tetragonal Sr₂Pd₄Sn₃As (P4̄m2)
functional: BEEF-vdW
N(E) within ~0.4 eV of EF: 0.489 states/eV per atom

orthorhombic Na₂PdS₂ (Cmc2₁), point defect Se_{S} (5-fold site), 1/20 substitution
functional: r²SCAN+rVV10
calculated largest energy gap near the Fermi level: 1.163 eV
calculated energy of the lowest unoccupied state relative to the highest occupied state: 1.163 eV

tetragonal ScPtPdZn (I4̄m2)
functional: r2SCAN
cell length a: 4.133 angstrom
length of lattice vector c: 7.347 angstrom
density: 10.90 g/cc
⟨dNN⟩: 2.765 angstrom
smallest interatomic separation: 2.765 angstrom

rhombohedral Co₂AgCu(112̄0) (R3m), t_film = 5.2 Å
functional: HSE12s
net spin moment: 1.09 μB per atom

hexagonal TiMo₂TaS₈ (P6̄m2), point defect Sb_{Mo}, 1/6 substitution
functional: rVV10
N(E) within ~0.4 eV of EF: 0.434 states/eV per atom

chalcopyrite GaAlAs₂(110) (I4̄2d), t_film = 18.0 Å
functional: HSE06
surface energy: 0.76 J/m2

monoclinic SnGe₄ (C2/m)
functional: r2SCAN
remark: doubtful
N(E) within ~0.4 eV of EF: 0.109 states/eV per atom

triclinic Ga₆As₄PSb (P1)
functional: PBEsol
V/N: 23.4 Å³/atom